Computed values

crystal, case, method, remark, "C 1s binding energy (referenced to the vacuum level of the adsorbate-free surface, calibrated to one measured line) [eV]"
"dehydrated a-SiO₂ surface carrying free OH groups (1.4 per nm²) alongside strained, exposed Si atoms", "C atom (in C3H9Si; bonded to 3 H and Si; one of 3 alike) of reacted SiHMe3 (split into C3H9Si (on O) and H (on Si)), θ = 0.69 nm⁻²", PBEsol ΔSCF on r2SCAN+rVV10 geometries, "its lab check passed, but had no case like this; one small patch, and a learned potential made the glass; the surface is metastable, as it has a lower form; other products may be lower", 289.65